crystal & space group & method & result \\
\hline
Li2MgB4 & R-3m & r2SCAN meta-GGA & ρ_calc 1.76 g/cm^3; decomposition energy (negative if stable) 50 meV atom⁻¹; cohesive energy per atom 4.41 eV atom⁻¹; total DOS at the Fermi energy 0.20 per eV per atom \\
InAlTe2 & R3m & r2SCAN meta-GGA & formation energy -0.46 eV atom⁻¹ \\